Simulation summary

With LDA, we obtain for Sr3CaZn2(110) surface (P4mm, tetragonal) (film thickness 10.9 Å) a work function Φ of 1.55 eV.
Calculations on MgIn2(10-10) surface (P-62m, hexagonal) (film thickness 19.4 Å) with r²SCAN yield a work function Φ of 3.77 eV.
With vdW-DF-cx, we obtain for Hf2TiN(100) surface (Immm, orthorhombic) (film thickness 11.3 Å) a work function Φ of 3.11 eV.
With r²SCAN, we obtain for the (111) surface of Sc3Sn (Pm-3m) (10.3 Å film) a work function Φ of 3.75 eV.
With r²SCAN, we obtain for palladium silicide(100) surface (P4/nmm, tetragonal) (film thickness 3.7 Å) a work function Φ of 4.68 eV. Experimentally, Pd2Si (P-62m) has a work function of 5.1 eV (approximate mid-value of reported values).
Calculations on the (11-20) surface of Ru5RhPt2 (P3m1) (4.1 Å film) with r²SCAN yield a work function Φ of 4.76 eV.
With HSE06, we obtain for the (10-10) surface of Ti6SnSb2 (P-62m) (18.6 Å film) a work function Φ of 3.80 eV.
With PBEsol, we obtain for a (100)-oriented slab of Sc3SiSe (ca. 15 Å thick, in the ordered crystal's own setting) a work function Φ of 3.14 eV.